Simulation summary

With scalar-relativistic CCSD(T), we obtain for a pair of neutral Si and Rh atoms in vacuum (lowest-energy state found, classical scattering from the repulsive branch, as a function of c.m. collision energy) (remark: not checked against measurements) a momentum-transfer cross section (at 100 eV) of 3.58 Å², a momentum-transfer cross section (at 300 eV) of 2.25 Å², a momentum-transfer cross section (at 1000 eV) of 1.13 Å² and a momentum-transfer cross section (at 3000 eV) of 0.546 Å².